{"compound": "HgCd3S2Se2", "space_group": "No. 160", "method": "r²SCAN+rVV10", "volume [Å^3/atom]": 21.5}
{"compound": "Hf2GaGe3", "space_group": "No. 166", "method": "optB88-vdW", "volume [Å^3/atom]": 19.1}
{"compound": "ordered AlAs0.8Sb0.2", "space_group": "No. 82", "method": "PET-MAD-S 1.6 (machine-learned potential)", "volume [Å^3/atom]": 24.1}
{"compound": "TaTi2Ni6Al3", "space_group": "No. 71", "method": "MACE-MPA-0 (machine-learned potential)", "volume [Å^3/atom]": 12.9}